Simulation summary

According to r²SCAN+rVV10, La4SnAs2 (I-42d) has an electrons per atom (filled shells, Sn 5p) of 2.9, a band centre from the Fermi level (filled shells, Sn 5p) of -1.58 eV, an electrons per atom (filled shells, As 4s) of 1.5, a band centre from the Fermi level (filled shells, As 4s) of -10.58 eV, an electrons per atom (filled shells, As 4p) of 3.7 and a band centre from the Fermi level (filled shells, As 4p) of -2.74 eV.
At the r²SCAN+rVV10 level, Ba4AuSb2 (R-3m) shows an electrons per atom (filled shells, Sb 5p) of 4.8 and a band centre from the Fermi level (filled shells, Sb 5p) of -2.24 eV.
At the r2SCAN level, Ca3LaRhO6 (R-3c) shows an electrons per atom (filled shells, O 2p) of 5.1 and a band centre from the valence band top (filled shells, O 2p) of -3.11 eV.
At the r2SCAN level, antiperovskite Mn3SnN (Pm-3m) shows an electrons per atom (filled shells, N 2p) of 4.4 and a band centre from the Fermi level (filled shells, N 2p) of -5.80 eV.
According to r2SCAN, Sr2Ni2Sn2N (C2/m) has an electrons per atom (filled shells, Ni 3d) of 8.8, a band centre from the Fermi level (filled shells, Ni 3d) of -2.27 eV, an electrons per atom (filled shells, Sn 5s) of 1.6, a band centre from the Fermi level (filled shells, Sn 5s) of -7.51 eV, an electrons per atom (filled shells, Sn 5p) of 3.2 and a band centre from the Fermi level (filled shells, Sn 5p) of -2.57 eV.
According to r²SCAN+rVV10, Tl3AgU2Te6 (C2/m) has an electrons per atom (filled shells, U 5f) of 3.0, a band centre from the Fermi level (filled shells, U 5f) of -0.77 eV, an electrons per atom (filled shells, Te 5s) of 1.7, a band centre from the Fermi level (filled shells, Te 5s) of -10.79 eV, an electrons per atom (filled shells, Te 5p) of 4.3 and a band centre from the Fermi level (filled shells, Te 5p) of -2.30 eV.
At the r2SCAN level, TaV2Ir (P42/mmc) shows an electrons per atom (filled shells, Ta 5d) of 4.1, a band centre from the Fermi level (filled shells, Ta 5d) of -2.81 eV, an electrons per atom (filled shells, V 3d) of 3.9, a band centre from the Fermi level (filled shells, V 3d) of -1.84 eV, an electrons per atom (filled shells, Ir 5d) of 7.8 and a band centre from the Fermi level (filled shells, Ir 5d) of -3.91 eV.
According to r²SCAN+rVV10, BaIn2Se4 (Fddd) has an electrons per atom (filled shells, Ba 5p) of 6.0, a band centre from the valence band top (filled shells, Ba 5p) of -12.06 eV, an electrons per atom (filled shells, In 5s) of 1.0, a band centre from the valence band top (filled shells, In 5s) of -5.43 eV, an electrons per atom (filled shells, In 5p) of 1.6 and an electrons per atom (filled shells, Se 4p) of 4.8.